With RPBE//rev-vdW-DF2, we obtain for Ta(NH$_{3}$)F$_{3}$_ad on N-term. ε-TaN(10$\bar{1}$1) (remark: the same calculation in rev-vdW-DF2 missed its lab check) a formation energy relative to Ta(s), HF(g), NH$_{3}$(g) and H$_{2}$(g) of -5.20 eV.

Calculations on the F dopant at the O site of amorphous In-Zn-O with cation ratio In:Zn = 1:2 (at an O site originally bonded to Zn at 1.93 Å, Zn at 2.07 Å, Zn at 2.07 Å, Zn at 2.15 Å, Zn at 2.16 Å, Fermi level at the conduction band minimum, against ½F2 and ½O2) with HISS (remark: a learned potential made the glass; not checked against measurements; one site in one model) yield an energy required to form the defect in charge state +1 of -0.67 eV.

With r²SCAN+rVV10//rev-vdW-DF2, we obtain for Mo(HCl)(NH)Cl2 adsorbed on Mo/N-terminated β-Mo2N(001) (remark: the same calculation in rev-vdW-DF2 missed its lab check; some starts fell apart, so it may be short-lived) a formation energy relative to Mo(s), HCl(g), NH$_{3}$(g) and H$_{2}$(g) of -4.09 eV.

With rev-vdW-DF2, we obtain for surface-bound SiCl$_{2}$N(CH$_{3}$)$_{2}$ on (210)-oriented TiSi (silicon termination, axial lengths b < c < a) (remark: this method missed its lab check) a formation energy relative to CH$_{4}$(g), NH$_{3}$(g), SiH$_{4}$(g), HCl(g) and H$_{2}$(g) of -2.01 eV.

Calculations on O at an interstitial site in amorphous In-Ga-Zn oxide (In:Ga:Zn = 2:1:1 at. ratio) (site relaxing to a peroxide at q = 0, first O: d(O–Ga) = 2.05 Å, d(O–In) = 2.49, 2.60 Å, second O: d(O–In) = 2.15, 2.21 Å, E$_{F}$ = E$_{CBM}$, μ_O = ½E(O$_{2}$)) with r²SCAN (remark: a learned potential made the glass; not checked against measurements, and a related check on crystals missed; one site in one model) yield an energy required to form the defect in charge state -2 of -0.66 eV.

Calculations on NH$_{2}$ on C$_{6}$H$_{6}$/Mo(110) at a precoverage of 1.1 C$_{6}$H$_{6}$/nm² (slab cell with a surface area of 1.75 nm²) with rev-vdW-DF2 (remark: this method missed its lab check on clean surfaces) yield a reaction energy of formation from gaseous NH$_{3}$ and gaseous H$_{2}$ of -1.18 eV.

Calculations on PH adsorbed on Si-terminated hexagonal MoSi2(10-11) with optB88-vdW//rev-vdW-DF2 (remark: the same calculation in rev-vdW-DF2 missed its lab check) yield a reaction energy of formation from gaseous PH$_{3}$ and gaseous H$_{2}$ of -0.92 eV.

With optB88-vdW//rev-vdW-DF2, we obtain for cyclo[C(C(CH$_{2}$)(CH$_{3}$))CHCHC(CH$_{2}$)CHCH] adsorbate on the (0001) surface of ruthenium (remark: the same calculation in rev-vdW-DF2 missed its lab check) a reaction energy of formation from gaseous CH$_{4}$ and gaseous H$_{2}$ of 6.73 eV.

Calculations on F on O's site in amorphous InGaZnO4 (at an O site originally bonded to Ga at 1.82 Å, Zn at 2.01 Å, In at 2.11 Å, Fermi level at the conduction band minimum, against ½F2 and ½O2) with r²SCAN (remark: a learned potential made the glass; not checked against measurements; one site in one model; the ion has left its site, so it's more like an interstitial near a neutral vacancy) yield an energy required to form the defect in charge state -1 of 0.27 eV.

Calculations on Al(N(CH$_{3}$)$_{2}$)3Cl on the Al termination of RuAl(100) with rev-vdW-DF2 (remark: this method missed its lab check) yield a formation energy referenced to solid Al and gas-phase CH$_{4}$, NH$_{3}$, HCl and H$_{2}$ of -0.06 eV.

With RPBE//rev-vdW-DF2, we obtain for CH2C(N)N adsorbed on Ni/Si-terminated NiSi(111) (remark: the same calculation in rev-vdW-DF2 missed its lab check) an energy of formation from CH$_{4}$(g), NH$_{3}$(g) and H$_{2}$(g) of 3.68 eV.

With HSE, we obtain for F at an interstitial site in amorphous In-Ga-Zn oxide (In:Ga:Zn = 4:2:3 at. ratio) (fluoride when the charge is -1, with F bonds of 2.01 Å to Zn, 2.35 Å to In and 2.46 Å to a second Zn, Fermi level at the CB minimum, μ_F taken from ½F$_{2}$) (remark: a learned potential made the glass; not checked against measurements; one site in one model) an energy required to form the defect in charge state -1 of -2.50 eV.

Calculations on near-interfacial V_O in model 2 of an amorphous SiO$_{2}$/InGaZnO$_{4}$ bilayer, both layers amorphous (4.2 Å into the amorphous InGaZnO$_{4}$ from interface 1, site bonded to 3 Ga, E$_{F}$ at the VBM of amorphous InGaZnO$_{4}$, vs. O$_{2}$ molecules) with r²SCAN (remark: one site in one model; includes a wider rearrangement of the stack; not converged with the cell's size; a lower structure may be missing; not checked against measurements) yield a formation energy of the +2 charge state of 0.96 eV.

With HISS, we obtain for the peroxide state of self-trapped holes (charge +2) in amorphous In-Ga oxide with cation ratio In:Ga = 2:1 (within a few Å of a VBM O site (initial bond lengths: O–Ga 1.81 Å, O–In 2.08 and 2.14 Å), E$_{F}$ = E$_{CBM}$, vs. defect-free film) (remark: a learned potential made the glass; not checked against measurements, and a related check on crystals missed; one site in one model) an energy required to form the defect in charge state +2 of 3.24 eV.

Calculations on adsorbed CH$_{2}$CHCHC on Rh(111) with r²SCAN+rVV10//rev-vdW-DF2 (remark: the same calculation in rev-vdW-DF2 missed its lab check; the slab's lower magnetic state isn't used) yield a reaction energy of formation from gaseous CH$_{4}$ and gaseous H$_{2}$ of 3.48 eV.

With HSE, we obtain for a Si vacancy near the interface of coherently strained Si$_{0.75}$Ge$_{0.25}$ on a Si(001) substrate (3.4 Å into the Si from interface 1, at a site bonded to 4 Si, Fermi level at the VBM of Si0.75Ge0.25, against Si) (remark: one site in one model; a nearby site is lower; a lower state of another sort isn't counted; not checked against measurements) a formation energy of the 0 charge state of 4.24 eV.